Calculated properties

oxygen vacancy with incorporated sulfur near the interface between amorphous SiO2 and the amorphous InGaZnO4 beneath it, in the amorphous InGaZnO4, 0.8 Å away from interface 1 by DFT-r2SCAN (remark: one site in one model; one charge is only metastable; the passivant doesn't stay bonded at the defect; includes a wider rearrangement of the stack; an unsure charge correction; its depth differs with its charge; the same calculation in HSE06 missed its lab check) → transition level above valence band of amorphous InGaZnO4 (+6/+5) 3.04 eV
N on O's site near the interface of amorphous Al2O3 on amorphous InGaZnO4, 6.6 Å into the amorphous InGaZnO4 from interface 2 by TASK (remark: one site in one model; a metastable level in HSE06; includes a wider rearrangement of the stack; an unsure charge correction; its depth differs with its charge; the same calculation in HSE06 missed its lab check) → transition level above valence band of amorphous InGaZnO4 (+3/+2) 1.42 eV, transition level above valence band of amorphous InGaZnO4 (+2/+1) 1.38 eV
C replacing O, plus added H, near the interface of an amorphous HfO2 layer on amorphous InGaZnO4, in the amorphous InGaZnO4, 3.1 Å away from interface 1 by HISS (remark: one site in one model; a metastable level in HSE06; the passivant doesn't stay bonded at the defect; includes a wider rearrangement of the stack; an unsure charge correction; its depth differs with its charge; the same calculation in HSE06 missed its lab check) → transition level above valence band of amorphous InGaZnO4 (+6/+5) 1.06 eV